Formula  Case  Theory  Remark  Mg 2p3/2 core-level binding energy (CLBE, from the surface's pre-adsorption vacuum level, aligned to one measured peak) [eV]
bare MgO(100)  surface Mg atom (bonded to 5 O, and to N of the adsorbate; level with the adsorbate-free surface's top heavy atom) beside reacted trisilylamine (rearranged), coverage 0.71 per nm²  HSE06 ΔSCF on r2SCAN+rVV10 geometries  its lab check passed, but had no case like this; its calibration, in a metal, may not carry over; other products may be lower  53.49